We ran r²SCAN on LaAlO3 in Imma, #74 (temperature: 300) and found that its 4-phonon to total scattering rate ratio for heat-carrying modes (phonon BTE, r2SCAN, 300 K) is 9 % and its mean free path above which phonons carry half of the heat at room temperature (Boltzmann transport, r²SCAN) is 4.6 nm.

We ran r²SCAN on Rb3CuAg2P2 in C2/m (temperature: 300) and found that its 4-phonon to total scattering rate ratio for heat-carrying modes (phonon BTE, r2SCAN, 300 K) is 23 % and its mean free path above which phonons carry half of the heat at room temperature (Boltzmann transport, r²SCAN) is 10.0 nm.

We ran r²SCAN on AlZrF7 in Cmme, #67 (temperature: 300) and found that its 4-phonon to total scattering rate ratio for heat-carrying modes (phonon BTE, r2SCAN, 300 K) is 11 % and its mean free path above which phonons carry half of the heat at room temperature (Boltzmann transport, r²SCAN) is 8.9 nm.

We ran r²SCAN on Rb3CrN3 in C2/m, #12 (temperature: 300) and found that its 4-phonon to total scattering rate ratio for heat-carrying modes (phonon BTE, r2SCAN, 300 K) is 15 % and its mean free path above which phonons carry half of the heat at room temperature (Boltzmann transport, r²SCAN) is 9.3 nm.

We ran r²SCAN on Cs4UO5 in I4, #79 (temperature: 300) and found that its 4-phonon to total scattering rate ratio for heat-carrying modes (phonon BTE, r2SCAN, 300 K) is 14 %.

When AgIn2S3Cl in Imm2, #44 (temperature: 300) is calculated with r²SCAN, the 4-phonon to total scattering rate ratio for heat-carrying modes (phonon BTE, r2SCAN, 300 K) is 24 % and the mean free path above which phonons carry half of the heat at room temperature (Boltzmann transport, r²SCAN) is 14.4 nm.

When CsI2Br in Pnma, #62 (temperature: 300) is calculated with r2SCAN+rVV10, the 4-phonon to total scattering rate ratio for heat-carrying modes (phonon BTE, r2SCAN, 300 K) is 12 % and the mean free path above which phonons carry half of the heat at room temperature (Boltzmann transport, r²SCAN) is 6.6 nm.

We ran r²SCAN on RbIrS2 in R-3m, #166 (temperature: 300) and found that its 4-phonon to total scattering rate ratio for heat-carrying modes (phonon BTE, r2SCAN, 300 K) is 22 % and its mean free path above which phonons carry half of the heat at room temperature (Boltzmann transport, r²SCAN) is 33.8 nm.

We ran r2SCAN+rVV10 on PdZrSe2S2 in P-3m1, #164 (temperature: 300) and found that its 4-phonon to total scattering rate ratio for heat-carrying modes (phonon BTE, r2SCAN, 300 K) is 7 % and its mean free path above which phonons carry half of the heat at room temperature (Boltzmann transport, r²SCAN) is 80.1 nm.

When YbBr2 in Pnnm, #58 is calculated with r2SCAN+rVV10, the 4-phonon to total scattering rate ratio for heat-carrying modes (phonon BTE, r2SCAN, 300 K) is 18 % and the highest principal lattice thermal conductivity (LTC) at room temperature from an r2SCAN phonon BTE calculation is 1.21 W/mK.

When half-Heusler TiIrSb (temperature: 300) is calculated with r²SCAN, the 4-phonon to total scattering rate ratio for heat-carrying modes (phonon BTE, r2SCAN, 300 K) is 4 % and the mean free path above which phonons carry half of the heat at room temperature (Boltzmann transport, r²SCAN) is 88.3 nm.

When CaGaF5 in C2/c, #15 (temperature: 300) is calculated with r²SCAN, the 4-phonon to total scattering rate ratio for heat-carrying modes (phonon BTE, r2SCAN, 300 K) is 29 % and the mean free path above which phonons carry half of the heat at room temperature (Boltzmann transport, r²SCAN) is 3.4 nm.